formula  space group  method  principal component of the electric field gradient at the magnesium site [×10²¹ V/m²]  quadrupole asymmetry parameter for magnesium  unsigned quadrupole coupling constant (QCC) of Mg [MHz]  position of the highest-frequency peak in the magnesium NQR spectrum [MHz]
In$_3$Mg$_2$Sr$_3$  No. 63  DFT (r2SCAN)  0.59  0.83  2.84  0.772